Computed values

[vdW-DF3-opt1] Zn5Ge (C2/m, no. 12): calculated Eg = 0.00 eV
[HSE06] Zr2CSb (P63/mmc, no. 194): calculated Eg = 0.00 eV